Within rev-vdW-DF2, the bismuth cobalt nickel oxide Bi$_{2}$CoNiO$_{6}$ (space group P4mm, tetragonal) (uniaxially strained by -1% along [001]) is found to have an average DOS within approximately ±0.2 eV of the Fermi level of 0.467 states/eV per atom, a near-E$_{F}$ spin polarization of -39.80 %, a maximum atom-resolved spin moment of 0.757 Bohr magnetons, an energy relative to the unstrained structure of 0.363 meV/atom and a uniaxial stress (tension positive) of -0.852 GPa.